Computed values

DFT-LDA predicts that Pt3NiS4 (Fmmm) (remark: doubtful: it includes the strain energy of another functional's geometry) has a mixing enthalpy with respect to P42/mmc PtS and P42/mmc NiS of 10.98 meV/atom.